Simulation summary

Ru(10-11) with one Ru atom 0.3 Å below the surface replaced by Cu | r²SCAN+rVV10 on rescaled rev-vdW-DF2 geometries (remark: the same calculation in rev-vdW-DF2 missed its lab check on pure metals) | substitution energy of Cu for Ru relative to bulk Cu and bulk Ru: 0.00 eV | ΔE_seg (this site minus the equivalent site at 4.4 Å depth): -0.89 eV